Computed values

Formula & Space group & Case & Functional & Result \\
\hline
Ca2La2Ir & P2/m & - & optB88-vdW & density of states within about 0.4 eV of the Fermi energy 0.911 states/eV per atom \\
Sc2Rh5B2Si & P4/mbm & - & HISS & density of states within about 0.4 eV of the Fermi energy 0.162 states/eV per atom \\
orthorhombic NbCo$_{3}$Ni$_{3}$Al & Amm2 & neutral Ni-on-Al antisite, periodic cell with 32 atoms & HSE12s & density of states within about 0.4 eV of the Fermi energy 0.270 states/eV per atom; spin polarisation in the vicinity of the Fermi level -11.53 %; total spin magnetic moment of the cell 26.86 μB; largest local magnetic moment (spin contribution) 2.135 μB \\
NiSiP2 & P3m1 & Sn substituting for Si, 25% Sn & HISS & density of states within about 0.4 eV of the Fermi energy 0.216 states/eV per atom \\
tetragonal La$_{2}$Co$_{3}$CuAs$_{4}$ & P$\bar{4}$m2 & Al-on-As substitution (site 2 of 3), with 25% aluminum & r2SCAN+rVV10 & density of states within about 0.4 eV of the Fermi energy 0.571 states/eV per atom; spin polarisation in the vicinity of the Fermi level -10.53 %; total spin magnetic moment of the cell 1.378 μB; largest local magnetic moment (spin contribution) 1.674 μB \\
orthorhombic ZrZnInAl & Pmmm & Au-on-Zn substitution, 1/8 substitution & DFT-PBEsol & density of states within about 0.4 eV of the Fermi energy 0.285 states/eV per atom \\
monoclinic PdAgF$_{4}$ & C2/c & S-on-F substitution (2-fold site), 1/16 substitution & DFT-PBEsol & density of states within about 0.4 eV of the Fermi energy 0.377 states/eV per atom \\
cubic Nb$_{6}$RhAu & Pm$\bar{3}$ & Pt-on-Au substitution, 1/4 substitution & optB86b-vdW & density of states within about 0.4 eV of the Fermi energy 1.046 states/eV per atom \\
Nb9AlB17 & C2/m & far pair & DFT-PBEsol & density of states within about 0.4 eV of the Fermi energy 0.340 states/eV per atom; E$_{int}$ of the pair (< 0 for attraction) -0.383 eV \\
triclinic Ag$_{4}$Cu$_{8}$O$_{15}$F & P1 & - & PBEsol+D3(BJ) & density of states within about 0.4 eV of the Fermi energy 0.469 states/eV per atom \\
trigonal AgSbTe$_{2}$ & P$\bar{3}$m1 & neutral Te vacancy (next to 3 Ag and 3 Sb), periodic cell with 36 atoms & BEEF-vdW & density of states within about 0.4 eV of the Fermi energy 0.408 states/eV per atom \\
Ti2SiMoC4 & P3m1 & - & DFT-PBEsol & density of states within about 0.4 eV of the Fermi energy 0.391 states/eV per atom \\
trigonal Pd$_{13}$Tl$_{9}$ & P$\bar{3}$m1 & neutral Pd vacancy (site 4 of 4), periodic cell with 44 atoms & DFT-HSE06 & density of states within about 0.4 eV of the Fermi energy 0.289 states/eV per atom \\
orthorhombic Ir$_{2}$NiCu$_{2}$Al$_{3}$ & Cmm2 & - & DFT (LDA) & density of states within about 0.4 eV of the Fermi energy 0.533 states/eV per atom \\
hexagonal Ag$_{2}$V$_{3}$S$_{6}$Te & P$\bar{6}$2m & - & r2SCAN+rVV10 & density of states within about 0.4 eV of the Fermi energy 0.425 states/eV per atom \\
orthorhombic Ir$_{5}$AuZn$_{6}$ & Immm & neutral Au-on-Ir antisite (site 1 of 3), periodic cell with 24 atoms & EV93 & density of states within about 0.4 eV of the Fermi energy 0.383 states/eV per atom \\
monoclinic In$_{3}$Al$_{5}$P$_{6}$Sb$_{2}$ & Cm & neutral In vacancy (site 1 of 3), periodic cell with 48 atoms & DFT-r2SCAN & density of states within about 0.4 eV of the Fermi energy 0.168 states/eV per atom \\
orthorhombic Sr$_{2}$AgCu$_{3}$P$_{4}$ & C222 & Mn-on-Cu substitution (5-fold site), 1/9 substitution & DFT-r2SCAN & density of states within about 0.4 eV of the Fermi energy 0.316 states/eV per atom \\
trigonal Hf$_{2}$Ti$_{2}$SSe$_{7}$ & P3m1 & - & DFT (LDA) & density of states within about 0.4 eV of the Fermi energy 0.291 states/eV per atom \\
HfIr6Si4 & P-6m2 & neutral Hf-on-Ir antisite (11-fold site), 33-atom cell & DFT (LDA) & density of states within about 0.4 eV of the Fermi energy 0.375 states/eV per atom \\
tetragonal Ru$_{2}$CoNi$_{2}$Al$_{5}$ & P4/mmm & neutral Ni vacancy, periodic cell with 40 atoms & DFT-r2SCAN & density of states within about 0.4 eV of the Fermi energy 0.451 states/eV per atom; spin polarisation in the vicinity of the Fermi level 5.43 %; largest local magnetic moment (spin contribution) 0.750 μB \\
hexagonal MgPt$_{2}$Ga & P6$_{3}$/mmc & neutral Pt self-interstitial, periodic cell with 32 atoms & DFT-HSE06 & density of states within about 0.4 eV of the Fermi energy 0.286 states/eV per atom \\
rhombohedral Ta$_{5}$WTiC$_{7}$ & R3m & - & vdW-DF-C09 & density of states within about 0.4 eV of the Fermi energy 0.329 states/eV per atom \\
tetragonal Ti$_{8}$Co$_{5}$Ir$_{3}$ & I4/mmm & - & HSE12 & density of states within about 0.4 eV of the Fermi energy 0.322 states/eV per atom; spin polarisation in the vicinity of the Fermi level 69.47 %; largest local magnetic moment (spin contribution) 1.899 μB \\
tetragonal Ir$_{2}$PtNiAl$_{4}$ & P4mm & - & DFT-PBEsol & density of states within about 0.4 eV of the Fermi energy 0.292 states/eV per atom \\
triclinic Sc$_{3}$S$_{4}$ & P$\bar{1}$ & Te-on-S substitution (5-fold site), 1/16 substitution & rMS-RPBEl & density of states within about 0.4 eV of the Fermi energy 0.312 states/eV per atom \\
Ti2CrGa2 & P4/mbm & - & AM05 & density of states within about 0.4 eV of the Fermi energy 0.888 states/eV per atom; spin polarisation in the vicinity of the Fermi level -32.17 %; largest local magnetic moment (spin contribution) 2.081 μB \\
hexagonal PdTe & - & Si-on-Pd substitution, 1/16 substitution & DFT-PBEsol & density of states within about 0.4 eV of the Fermi energy 0.520 states/eV per atom \\
hexagonal Ta$_{4}$CN$_{3}$ & P$\bar{6}$m2 & As-on-N substitution (site 1 of 2), 1/12 substitution & DFT-HSE06 & density of states within about 0.4 eV of the Fermi energy 0.282 states/eV per atom \\
orthorhombic Sr$_{5}$Si$_{2}$As & Fmmm & - & DFT-PBEsol & density of states within about 0.4 eV of the Fermi energy 0.369 states/eV per atom \\
cubic Ba$_{2}$TiFeO$_{6}$ & Fm$\bar{3}$m & - & DFT-r2SCAN & density of states within about 0.4 eV of the Fermi energy 0.171 states/eV per atom; spin polarisation in the vicinity of the Fermi level 85.67 %; largest local magnetic moment (spin contribution) 3.468 μB \\
tetragonal Y$_{2}$Ge$_{2}$Bi & P4/mbm & Cd-on-Bi substitution, 1/6 substitution & HSE12s & density of states within about 0.4 eV of the Fermi energy 0.405 states/eV per atom \\